At the HSE06 level, a Te_{Mg} center (4-fold site) in Mg₂SiO₄ [Cmc2₁] (1 in 20) (remark: doubtful: a label or description may not fit the structure that was computed) shows a mean distance between the dopant and its 4 nearest neighbours of 2.150 angstrom.
According to r2SCAN, a neutral Ni_{Ca} center in CaLaNi₄In₂ [Pmm2] (32-atom cell) has an average DOS within approximately ±0.4 eV of the Fermi level of 0.759 states/eV per atom.
At the r2SCAN+rVV10 level, a Na_{Ba} center (site 2 of 2) in Ba₂HfSe₄ [P2₁/m] (12.5% Na) shows a calculated maximum bandgap in the neighbourhood of the Fermi energy of 2.299 eV and a calculated HOMO-LUMO gap of 0.000 eV.
At the HISS level, a Ga_{In} center (site 2 of 2) in ordered In₀.₄Al₀.₆N [R3m] (1 in 6) shows a calculated maximum bandgap in the neighbourhood of the Fermi energy of 3.120 eV and a calculated HOMO-LUMO gap of 3.120 eV.